First-principles data

- Ag2GaBSe4 (space group I-4): r²SCAN electron effective mass 0.14 electron masses
- monoclinic NaMnInBr<sub>4</sub> (space group P2<sub>1</sub>/m, no. 11): r²SCAN+U+rVV10 electrons per atom (filled shells, Mn 3d) 5.2, band centre from the valence band top (filled shells, Mn 3d) -3.44 eV, electrons per atom (filled shells, In 5s) 2.0, band centre from the valence band top (filled shells, In 5s) -2.23 eV, electrons per atom (filled shells, In 5p) 0.8, electrons per atom (filled shells, Br 4p) 5.6